DFT (r2SCAN) gives BaBiAsO6 [P312] (constrained to the SrBiAsO6 lattice) a static k value of 11.5. hybrid DFT (HSE06) gives MgY2SiN4 [I-42m] a theoretical E_g^dir of 3.229 eV. r2SCAN+rVV10 gives Cr3N2 [R-3m] a formation energy from the elements of -0.46 eV atom⁻¹. HSE06+BSE predicts that Na2CaO2 [P-3m1] has a BSE refractive index at 589 nm of 1.989.